Simulation summary

LDA predicts that a sheet of AlInTeSe (remark: doubtful: it includes the strain energy of another functional's geometry) has a mixing energy relative to isostructural In2TeSe and Al2TeSe sheets of -8.555 meV atom⁻¹. PET-MAD-S 1.6 (machine-learned potential) gives a sheet of Al5InTe3Se3 a mixing energy relative to isostructural In2TeSe and Al2TeSe sheets of 8.230 meV atom⁻¹. PBE predicts that a two-dimensional (2D) nanosheet of In2Al4Te3Se3 (remark: doubtful: it includes the strain energy of another functional's geometry) has a mixing energy relative to isostructural In2TeSe and Al2TeSe sheets of 3.953 meV atom⁻¹.